DFT results

ZnO (zinc(II) oxide), defect pair of Li incorporated on the Zn sublattice and a H interstitial defect, charge 0, atom: Li with 4 O at 1.87 to 2.28 Å and 3 Zn at 2.61 Å, part of the defect by PBEsol ΔSCF on r2SCAN geometries (remark: such values missed their lab check, which had only other elements) -> ΔEB(Li 1s) relative to Li_Zn (q = -1) 0.76 eV